Computed values

## tetragonal Al2 N4 Si1 Zn1 (space group I-42m)
DD-RSH-CAM results
calculated energy band gap: 5.44 eV

## monoclinic ordered Sn0.5Si1.5GeN4 (space group Pm)
DFT (PBEsol) results
isotropic aggregate V_P: 7.504 km s⁻¹
isotropic aggregate V_S: 4.106 km s⁻¹
θ_D from the mean sound velocity: 595.9 K